Calculated properties

We ran r2SCAN+D4 on the point defect S(Br) in cubic ordered CsCl0.75Br0.25 (No. 221) (1/4 substitution) and found that its ΔE_sub is 3.33 eV.
When a neutral P-on-Sb antisite (next to 4 Ga) in InGa7P6Sb2 (Pm) (32-atom cell) is calculated with hybrid DFT (HSE06), the computed largest energy gap near the Fermi level is 1.258 eV and the computed gap between the highest occupied and lowest unoccupied levels is 1.258 eV.
When the point defect Pt(Cu) in monoclinic Al4Co3Cu (No. 10) (1/4 substitution) is calculated with DFT (PBEsol), the D(E) averaged from about 0.4 eV below to about 0.4 eV above E_F is 0.569 states/eV per atom.
We ran r2SCAN+SOC on monoclinic C3Sc2W2 (No. 12) and found that its computed band gap is 0.00 eV.
When a neutral Sc-on-Au antisite (next to 3 Au, 12 Ni and 1 Sc) in ScNi8Au3 (R3m) (36-atom cell) is calculated with vdW-DF-cx (remark: doubtful: the average over energy may be far from the value at the Fermi level itself, and can even change the other way), the D(E) averaged from about 0.4 eV below to about 0.4 eV above E_F is 1.036 states/eV per atom.
When orthorhombic CoFe4NiSn6 (No. 71) is calculated with optB88-vdW (remark: doubtful: it includes the strain energy of another functional's geometry), the enthalpy of formation is 0.12 eV atom⁻¹.
When the (11-20) surface of rhombohedral HgInPSe (No. 160) (8.4 Å thin film) is calculated with hybrid DFT (HSE06), the surface energy γ is 0.38 J/m2.
We ran DFT (r2SCAN) on a neutral Se-on-Hf antisite (next to 2 S and 4 Se) in a sheet of HfSSe (36-atom cell) and found that its thickness t measured between outermost atomic centres is 3.205 Å, its average displacement of first-nearest-neighbor atoms away from the defect site is -0.037 Å and its largest host-atom relaxation distance is 0.042 Å.
When the neutral point defect v(Zr) (8-fold site) in hexagonal Sb3Zr5 (No. 193) (calculated in a cell of 32 atoms) is calculated with DFT-LDA, the D(E) averaged from about 0.4 eV below to about 0.4 eV above E_F is 0.844 states/eV per atom.
We ran MACE-MPA-0 (machine-learned potential) on CaAu2Al (R-3m) (remark: without LO-TO splitting) and found that its highest-frequency Γ mode without LO–TO splitting is 259 cm^-1.
We ran DFT (r2SCAN) on tetragonal Mo3Ni4V8W (No. 139) (remark: doubtful: the cell and its end members may not have kept one structure) and found that its enthalpy of mixing ΔH_mix from the P4/mmm end members V2MoNi and V2WNi is 0.095 meV per atom.
We ran PET-MAD-S 1.6 (machine-learned potential) on In2PAs (P-6m2) and found that its enthalpy of formation is -0.04 eV atom⁻¹.
When a neutral In-on-As antisite (site 4 of 8) in In3AlAs4 (Cm) (48-atom cell) is calculated with DFT (r2SCAN), the average displacement of first-nearest-neighbor atoms away from the defect site is 0.122 Å and the largest host-atom relaxation distance is 0.227 Å.
When the point defect Zn(Mn) in full-Heusler Co2GaMn (1/8 substitution) is calculated with DFT (PBEsol), the D(E) averaged from about 0.4 eV below to about 0.4 eV above E_F is 0.773 states/eV per atom, the spin polarization near the Fermi level is 46.60 %, the total spin magnetic moment of the cell is 28.05 Bohr magnetons and the largest local magnetic moment (spin contribution) is 2.691 Bohr magnetons.
We ran HISS on a (10-10)-oriented film of Cl3CoK (ca. 12 Å thick, in the ordered crystal's own setting) and found that its magnetic moment per atom is 0.60 Bohr magnetons per atom.
We ran DFT (r2SCAN) on the (001) surface of TaCo2B4 (Immm) (12.4 Å film) and found that its electron work function is 5.01 eV.
When Nb substituting for Ti in Cr2TiTa2C5 (R3m) (1 in 4) is calculated with DFT (PBEsol) (remark: not the ground state; doubtful: the cells may differ in a second way, such as a distortion that only some of them made, so their differences needn't come from the stated change), the D(E) averaged from about 0.4 eV below to about 0.4 eV above E_F is 0.491 states/eV per atom, the spin polarization near the Fermi level is 31.54 % and the largest local magnetic moment (spin contribution) is 1.417 Bohr magnetons.
When the (100) surface of orthorhombic ordered CdS0.2Se0.8 (No. 71) (3.9 Å thin film) is calculated with DFT-LDA (remark: doubtful: it includes the strain energy of another functional's geometry), the surface energy γ is 0.49 J/m2.
When Ta3NbSi3 (Cmcm) is calculated with DFT (PBEsol), the enthalpy of formation is -0.39 eV atom⁻¹.
When low-pressure BMg3N3 is calculated with B1WC, the computed largest energy gap near the Fermi level is 2.485 eV and the computed gap between the highest occupied and lowest unoccupied levels is 2.485 eV.
We ran DFT (r2SCAN) on a (101)-oriented film of PtTe (approx. thickness 14 Å, Se instead of the outermost Te) and found that its electron affinity (EA) is 5.11 eV.
We ran DFT (r2SCAN) on the (101) surface of tetragonal As2CsRu2 (No. 139) (3.9 Å thin film) and found that its surface energy γ is 1.09 J/m2.
When the neutral point defect v(Ca) (14-fold site) in triclinic Ca3Ga3Ni2 (No. 2) (32-atom supercell, elemental reference states) is calculated with hybrid DFT (HSE06) (remark: doubtful: it includes the strain energy of another functional's geometry), the E_form is 2.25 eV.
When the point defect Ni(Zn) (site 4 of 7) in rhombohedral ordered Mg0.125Zn0.875O (No. 160) (1/21 substitution) is calculated with EV93 (remark: doubtful), the computed largest energy gap near the Fermi level is 0.246 eV.